Calculated properties

At the AM05 level, CoNi₄Cu₅ [P6̄m2, hexagonal] shows a magnetization M of 0.2 μB/atom.